First-principles data

Br2Cl4Cs2Sn (C2/m) by vdW-DF2 (remark: doubtful) → directionally averaged hole effective mass (harmonic mean) 2.431 m_0
HfAuGa (F-43m) by r2SCAN meta-GGA → directionally averaged hole effective mass (harmonic mean) 0.681 m_0, VRH shear modulus G 59.09 GPa, E_Hill 155.2 GPa, c11 190.1 GPa, c12 113.0 GPa
KLiO2Tl2 (Cm) by r2SCAN meta-GGA → directionally averaged hole effective mass (harmonic mean) 1.556 m_0
BiAsSe3 (R3m) by r2SCAN+D3(BJ) → directionally averaged hole effective mass (harmonic mean) 0.722 m_0